* unpassivated Si(111) surface in the 2×2 adatom–rest-atom structure, surface Si atom (bonded to H and 3 Si; 1.1 Å below the adsorbate-free surface's top heavy atom) beside reacted EtSH (split into C2H5S (on Si) and H (on Si)), adsorbed at an areal density of 0.65/nm²: r2SCAN+rVV10 (remark: the real surface's full reconstruction is left out; other products may be lower) bond distance R(Si–H) 1.49 Å, internuclear distance of the silicon-silicon bond 2.34 Å